Simulation summary

| Crystal | Symmetry | Case | Method | Remark | Result |
|---|---|---|---|---|---|
| CrS$_{2}$ | - | freestanding sheet | DFT-r2SCAN | doubtful | workfunction 5.20 eV |
| SnNbO$_{4}$ | #166 | - | DFT-PBEsol | - | mean atomic volume 10.7 Å³ per atom |
| ordered NiS$_{0.5}$Se$_{0.5}$ | #115 | - | DFT-r2SCAN | - | N(E) within ~0.4 eV of E$_{F}$ 1.018 states/eV per atom |
| Y$_{4}$SbO$_{4}$Cl | #12 | - | RPBE | doubtful: the gap is so narrow that the bands may be crossed or inverted | calculated lowest direct band-gap energy E$_{dir}$ 0.081 eV |